| Compound | Space group | System | experiment | Theory | Remark | Surface energy per unit area [J m⁻²] |
|---|---|---|---|---|---|---|
| AuLi3S2 | Ibam | (010) slab, 5.6 Å film | - | DFT (PBEsol) | - | 0.59 |
| SrBa4 | I4/m | (100) slab, 16.2 Å film | - | PET-MAD-S 1.6 (machine-learned potential) | - | 0.36 |
| Ni3P2Cl2 | C2/m | (010) slab, 7.9 Å film | - | DFT (PBE) | - | 0.25 |
| TiTaSiGe | Pmn21 | (100) surface, 5.2 Å film | - | DFT (PBE) | - | 1.63 |
| Al2GaCa3Sb | Imm2 | (100) slab, 4.3 Å film | - | DFT (PBE) | - | 0.71 |
| Zn2Mg3O5 | I4/mmm | (110) slab, 8.5 Å film | - | MACE-MPA-0+D3(BJ) (machine-learned potential) | - | 1.14 |
| WZ indium arsenide | - | (10-10) slab, 7.5 Å film | InAs (F-43m): surface energy = 0.43 J/m² (single crystal, (110) face, indentation) | DFT (PBEsol) | - | 0.46 |
| AlInSb2 | P3m1 | (11-20) slab, 11.2 Å film | - | DFT-LDA | doubtful: it includes the strain energy of another functional's geometry | 0.52 |
| NbTaC2 | P-6m2 | (11-20) slab, 7.4 Å film | - | SevenNet-0 (machine-learned potential) | - | 2.04 |
| GaVC2 | P63mc | (11-20) surface, 6.6 Å film | - | DFT-LDA | doubtful: it includes the strain energy of another functional's geometry | 2.17 |
| rock-salt strontium telluride | Fm-3m | (110) slab, 9.4 Å film | - | PET-OMat-S (machine-learned potential) | - | 0.54 |
| Bi3AuGa2 | P6/mmm | (11-20) slab, 10.9 Å film | - | PBE+D3(BJ) | doubtful: it includes the strain energy of another functional's geometry | 0.47 |
| α-cristobalite silica | - | (001) slab, 8.8 Å film | SiO2 (phase not stated): mean surface energy = 0.287 J/m² | Vashishta (force field) | - | 0.32 |
| C49-titanium disilicide | - | (001) slab, 10.6 Å film | - | PET-OMat-S (machine-learned potential) | - | 1.64 |
| AlGaTlP3 | Imm2 | (010) slab, 4.0 Å film | - | vdW-DF-cx | doubtful: it includes the strain energy of another functional's geometry | 0.71 |
| W3Ge2Si4 | Fmm2 | (100) slab, 4.6 Å film | - | DFT (PBE) | doubtful: it includes the strain energy of another functional's geometry | 1.89 |